Computed values

MgTi4GaN2 (space group P-6m2) by r2SCAN meta-GGA => plasma frequency 2.40 eV, rms Fermi velocity 2.40 ×10⁵ m/s, resistivity times mean free path 22.8 ×10⁻¹⁶ Ω m², lowest plasma frequency 1.58 eV, highest plasma frequency 2.72 eV, resistivity times mean free path along best axis 19.1 ×10⁻¹⁶ Ω m²
Sc6GeSb2Te3 (space group C2/m) by r2SCAN meta-GGA => plasma frequency 3.32 eV, rms Fermi velocity 5.12 ×10⁵ m/s, resistivity times mean free path 23.6 ×10⁻¹⁶ Ω m², lowest plasma frequency 3.03 eV, highest plasma frequency 3.58 eV, resistivity times mean free path along best axis 21.4 ×10⁻¹⁶ Ω m²
ordered Ba3BiI0.5Br1.5 (space group C2/m) by r²SCAN+rVV10 => plasma frequency 2.53 eV, rms Fermi velocity 5.06 ×10⁵ m/s, resistivity times mean free path 40.9 ×10⁻¹⁶ Ω m², lowest plasma frequency 2.18 eV, highest plasma frequency 2.84 eV, resistivity times mean free path along best axis 33.7 ×10⁻¹⁶ Ω m²
LiCr3Cl8 (space group R-3m) by r²SCAN+U+rVV10 => plasma frequency 0.82 eV, rms Fermi velocity 0.78 ×10⁵ m/s, resistivity times mean free path 61.4 ×10⁻¹⁶ Ω m², lowest plasma frequency 0.50 eV, highest plasma frequency 0.94 eV, resistivity times mean free path along best axis 47.5 ×10⁻¹⁶ Ω m²
CdNp2F11 (space group Ibam) by r²SCAN+U => plasma frequency 0.64 eV, rms Fermi velocity 0.84 ×10⁵ m/s, resistivity times mean free path 109 ×10⁻¹⁶ Ω m², lowest plasma frequency 0.25 eV, highest plasma frequency 0.98 eV, resistivity times mean free path along best axis 48.5 ×10⁻¹⁶ Ω m²
VMnGa (space group P63/mmc) by r2SCAN meta-GGA => plasma frequency 3.99 eV, rms Fermi velocity 3.86 ×10⁵ m/s, resistivity times mean free path 13.4 ×10⁻¹⁶ Ω m², lowest plasma frequency 3.45 eV, highest plasma frequency 4.91 eV, resistivity times mean free path along best axis 9.53 ×10⁻¹⁶ Ω m²
Y2Sc3Si4 (space group Pnma) by r2SCAN meta-GGA => plasma frequency 1.62 eV, rms Fermi velocity 1.60 ×10⁵ m/s, resistivity times mean free path 33.5 ×10⁻¹⁶ Ω m², lowest plasma frequency 1.24 eV, highest plasma frequency 1.98 eV, resistivity times mean free path along best axis 23.1 ×10⁻¹⁶ Ω m²
Ca3PdIn3Sn2 (space group P-62m) by r2SCAN meta-GGA => plasma frequency 3.32 eV, rms Fermi velocity 6.29 ×10⁵ m/s, resistivity times mean free path 30.2 ×10⁻¹⁶ Ω m², lowest plasma frequency 3.31 eV, highest plasma frequency 3.34 eV, resistivity times mean free path along best axis 27.5 ×10⁻¹⁶ Ω m²
SrNiHfS3 (space group P21/m) by r2SCAN meta-GGA => plasma frequency 1.04 eV, rms Fermi velocity 2.44 ×10⁵ m/s, resistivity times mean free path 126 ×10⁻¹⁶ Ω m², lowest plasma frequency 0.61 eV, highest plasma frequency 1.37 eV, resistivity times mean free path along best axis 75.0 ×10⁻¹⁶ Ω m²
YZrFe4 (space group F-43m) by r2SCAN meta-GGA => plasma frequency 2.86 eV, rms Fermi velocity 3.86 ×10⁵ m/s, resistivity times mean free path 27.2 ×10⁻¹⁶ Ω m², spin polarisation of current 57 %
Sc4Pd3Pt2 (space group C2/m) by r2SCAN meta-GGA => plasma frequency 3.78 eV, rms Fermi velocity 4.31 ×10⁵ m/s, resistivity times mean free path 16.1 ×10⁻¹⁶ Ω m², lowest plasma frequency 3.41 eV, highest plasma frequency 4.37 eV, resistivity times mean free path along best axis 12.5 ×10⁻¹⁶ Ω m²
MnPd9Al2 (space group P4/mmm) by r2SCAN meta-GGA => plasma frequency 4.23 eV, rms Fermi velocity 3.61 ×10⁵ m/s, resistivity times mean free path 11.6 ×10⁻¹⁶ Ω m², lowest plasma frequency 3.77 eV, highest plasma frequency 4.44 eV, resistivity times mean free path along best axis 11.0 ×10⁻¹⁶ Ω m²
Y5TiN6 (space group C2/m) by r2SCAN meta-GGA => plasma frequency 3.46 eV, rms Fermi velocity 6.39 ×10⁵ m/s, resistivity times mean free path 26.6 ×10⁻¹⁶ Ω m², lowest plasma frequency 3.24 eV, highest plasma frequency 3.81 eV, resistivity times mean free path along best axis 22.4 ×10⁻¹⁶ Ω m²
YMg3Co (space group P2_1/m) by r2SCAN meta-GGA => plasma frequency 2.26 eV, rms Fermi velocity 2.73 ×10⁵ m/s, resistivity times mean free path 29.4 ×10⁻¹⁶ Ω m², lowest plasma frequency 1.95 eV, highest plasma frequency 2.63 eV, resistivity times mean free path along best axis 23.0 ×10⁻¹⁶ Ω m²
CaMnIrSi2 (space group I-4m2) by r2SCAN meta-GGA => plasma frequency 3.70 eV, rms Fermi velocity 5.60 ×10⁵ m/s, resistivity times mean free path 21.3 ×10⁻¹⁶ Ω m², lowest plasma frequency 3.68 eV, highest plasma frequency 3.73 eV, resistivity times mean free path along best axis 20.7 ×10⁻¹⁶ Ω m²
Y3IrAl3GeSi (space group P-6) by r2SCAN meta-GGA => plasma frequency 2.81 eV, rms Fermi velocity 4.95 ×10⁵ m/s, resistivity times mean free path 31.9 ×10⁻¹⁶ Ω m², lowest plasma frequency 2.60 eV, highest plasma frequency 3.19 eV, resistivity times mean free path along best axis 22.2 ×10⁻¹⁶ Ω m²
CaLa2YSe4 (space group P2/m) by r²SCAN+rVV10 => plasma frequency 4.11 eV, rms Fermi velocity 6.15 ×10⁵ m/s, resistivity times mean free path 18.9 ×10⁻¹⁶ Ω m², lowest plasma frequency 3.94 eV, highest plasma frequency 4.33 eV, resistivity times mean free path along best axis 17.5 ×10⁻¹⁶ Ω m²
MoNiSi (space group P21/m) by r2SCAN meta-GGA => plasma frequency 2.08 eV, rms Fermi velocity 1.68 ×10⁵ m/s, resistivity times mean free path 20.9 ×10⁻¹⁶ Ω m², lowest plasma frequency 1.75 eV, highest plasma frequency 2.51 eV, resistivity times mean free path along best axis 14.3 ×10⁻¹⁶ Ω m²
Mg4Rh5In (space group P4/mmm) by r2SCAN meta-GGA => plasma frequency 6.04 eV, rms Fermi velocity 7.17 ×10⁵ m/s, resistivity times mean free path 10.0 ×10⁻¹⁶ Ω m², lowest plasma frequency 5.05 eV, highest plasma frequency 6.48 eV, resistivity times mean free path along best axis 8.55 ×10⁻¹⁶ Ω m²
HoIn (space group Pm-3m) by r2SCAN meta-GGA => plasma frequency 4.13 eV, rms Fermi velocity 6.00 ×10⁵ m/s, resistivity times mean free path 19.6 ×10⁻¹⁶ Ω m²
PbUS3 (space group Pnma) by r²SCAN+rVV10 => plasma frequency 0.98 eV, rms Fermi velocity 1.70 ×10⁵ m/s, resistivity times mean free path 121 ×10⁻¹⁶ Ω m², lowest plasma frequency 0.07 eV, highest plasma frequency 1.66 eV, resistivity times mean free path along best axis 42.6 ×10⁻¹⁶ Ω m²
Ti4IrZn3 (space group P4/mmm) by r2SCAN meta-GGA => plasma frequency 2.35 eV, rms Fermi velocity 2.34 ×10⁵ m/s, resistivity times mean free path 22.0 ×10⁻¹⁶ Ω m², lowest plasma frequency 1.52 eV, highest plasma frequency 2.67 eV, resistivity times mean free path along best axis 16.9 ×10⁻¹⁶ Ω m²
GaHf6N3 (space group P2_1/m) by r2SCAN meta-GGA => plasma frequency 2.53 eV, rms Fermi velocity 2.94 ×10⁵ m/s, resistivity times mean free path 24.0 ×10⁻¹⁶ Ω m², lowest plasma frequency 1.58 eV, highest plasma frequency 3.25 eV, resistivity times mean free path along best axis 15.5 ×10⁻¹⁶ Ω m²
Ba2Zn3Al4Sn (space group P-4m2) by r2SCAN meta-GGA => plasma frequency 4.16 eV, rms Fermi velocity 6.63 ×10⁵ m/s, resistivity times mean free path 20.2 ×10⁻¹⁶ Ω m², lowest plasma frequency 2.83 eV, highest plasma frequency 4.69 eV, resistivity times mean free path along best axis 16.4 ×10⁻¹⁶ Ω m²